Calculated properties

monoclinic hafnium oxide (P2<sub>1</sub>/c), ε<sub>biax</sub> = -1% in the (010) plane / r2SCAN / energy relative to the unstrained cell 2.152 meV/atom / mean in-plane stress, positive in tension -2.724 GPa